* orthorhombic BaCaSnO4 (No. 36), keeping the BaSrSnO4 lattice: HSE06 average distance from each atom to its closest neighbor 2.184 Å, ⟨dNN⟩ (Ca site, 8-fold coordination) 2.741 Å
* orthorhombic RuCo5Cu2 (No. 71), +3% shear deformation between [001] and [100]: r²SCAN average distance from each atom to its closest neighbor 2.518 Å, shortest bond length from Ru to its first coordination sphere 2.518 Å, d_max from Ru to its first coordination shell 2.571 Å
* inverse perovskite Ca3SnO, under uniaxial strain of +1.5% in the [111] direction, other dimensions fixed: HSE06 average distance from each atom to its closest neighbor 2.626 Å, shortest bond length from Sn to its first coordination sphere 3.417 Å, d_max from Sn to its first coordination shell 3.451 Å
* orthorhombic Co5PdAl6 (No. 65), under uniaxial strain of +1.5% in the [010] direction, other dimensions fixed: PBEsol average distance from each atom to its closest neighbor 2.461 Å, shortest bond length from Al to its first coordination sphere 2.439 Å, d_max from Al to its first coordination shell 3.031 Å
* YO3 (Cmcm), on the lattice of LaO3: r²SCAN average distance from each atom to its closest neighbor 1.806 Å, ⟨dNN⟩ (Y site, 4-fold coordination) 2.346 Å
* monoclinic La3Sn4Ge2 (No. 12), keeping the La3Al4Ge2 lattice: r²SCAN average distance from each atom to its closest neighbor 2.723 Å, ⟨dNN⟩ (Sn site, 3-fold coordination) 2.664 Å
* tetragonal CdS (No. 119), keeping the MnS lattice: r²SCAN average distance from each atom to its closest neighbor 2.400 Å, ⟨dNN⟩ (Cd site, 4-fold coordination) 2.400 Å
* orthorhombic Rb2PbTe2 (No. 72), under biaxial strain of +1.5% in the (001) plane, other dimensions fixed: HSE06 average distance from each atom to its closest neighbor 3.389 Å, shortest bond length from Te to its first coordination sphere 3.161 Å, d_max from Te to its first coordination shell 3.161 Å
* monoclinic CrTe2 (No. 12), keeping the VTe2 lattice: rev-vdW-DF2 average distance from each atom to its closest neighbor 2.655 Å, ⟨dNN⟩ (Cr site, 6-fold coordination) 2.659 Å
* Pb2SSe, sheet: PBEsol average distance from each atom to its closest neighbor 2.722 Å, height difference Δz between the highest and lowest atoms 2.773 Å, lattice parameter a 4.249 Å, b 4.256 Å, ⟨dNN⟩ (Pb site, 3-fold coordination) 2.882 Å
* orthorhombic Ba2PdGa3 (No. 69): r²SCAN (remark: doubtful) average distance from each atom to its closest neighbor 2.830 Å, c-axis lattice parameter 15.02 Å
* tetragonal ordered Hf0.75Zr0.25Fe (No. 123), +1.12% shear deformation between [110] and [001]: r²SCAN average distance from each atom to its closest neighbor 2.688 Å, shortest bond length from Zr to its first coordination sphere 2.709 Å, d_max from Zr to its first coordination shell 2.741 Å
* tetragonal LaCoAs (No. 109), keeping the LaPtAs lattice: r²SCAN average distance from each atom to its closest neighbor 2.709 Å, ⟨dNN⟩ (Co site, 3-fold coordination) 2.490 Å
* tetragonal FeTi2BiO6 (No. 107), keeping the ScTi2BiO6 lattice: r²SCAN average distance from each atom to its closest neighbor 1.934 Å, ⟨dNN⟩ (Fe site, 5-fold coordination) 2.091 Å
* tetragonal Rb2SnBrI3 (No. 107), keeping the Cs2SnBrI3 lattice: HSE06 average distance from each atom to its closest neighbor 3.221 Å, mean first-shell distance at the Rb site 4.086 Å
* MAX-phase Ta2GaC, under uniaxial strain of +2.25% in the [1-100] direction, other dimensions fixed: r²SCAN average distance from each atom to its closest neighbor 2.344 Å, shortest bond length from C to its first coordination sphere 2.184 Å, d_max from C to its first coordination shell 2.202 Å
* monoclinic NaTiPO5 (No. 15), keeping the NaZrPO5 lattice: HSE06 average distance from each atom to its closest neighbor 1.746 Å, ⟨dNN⟩ (Ti site, 6-fold coordination) 2.025 Å
* hexagonal TiB2 (No. 191), keeping the CrB2 lattice: r²SCAN average distance from each atom to its closest neighbor 1.915 Å, ⟨dNN⟩ (Ti site, 12-fold coordination) 2.301 Å
* rhombohedral PbHg3S3Te (No. 160), keeping the PbCd3S3Te lattice: r²SCAN average distance from each atom to its closest neighbor 2.649 Å, mean first-shell distance at the Hg site 2.563 Å
* rhombohedral Al4C3 (R-3m), +2.4% shear strain between [1-100] and [11-20]: HSE06 average distance from each atom to its closest neighbor 1.955 Å, shortest bond length from Al to its first coordination sphere 1.913 Å, d_max from Al to its first coordination shell 2.192 Å
* monoclinic Cr3Mg4Al4 (No. 8), keeping the Cr3Al4In4 lattice: r²SCAN average distance from each atom to its closest neighbor 2.852 Å, ⟨dNN⟩ (Mg site, 12-fold coordination) 2.964 Å
* trigonal Pt5SSe4Te5 (No. 156), under biaxial strain of +1% in the (0001) plane, other dimensions fixed: r2SCAN+D3(BJ) average distance from each atom to its closest neighbor 2.609 Å, shortest bond length from Se to its first coordination sphere 2.559 Å, d_max from Se to its first coordination shell 2.593 Å
* tetragonal Ta5Nb2 (No. 139), under biaxial strain of -4.5% in the (001) plane, other dimensions fixed: r²SCAN average distance from each atom to its closest neighbor 2.772 Å, shortest bond length from Ta to its first coordination sphere 2.774 Å, d_max from Ta to its first coordination shell 2.787 Å
* tetragonal NaLaTi2O6 (No. 123), under uniaxial strain of +1.6% in the [110] direction, other dimensions fixed: r²SCAN average distance from each atom to its closest neighbor 2.092 Å, shortest bond length from La to its first coordination sphere 2.671 Å, d_max from La to its first coordination shell 2.778 Å